orthorhombic RuNi3Cu4 in #35, +2.25% shear strain between [010] and [100] / PBEsol+DMFT / calculated band gap 0.00 eV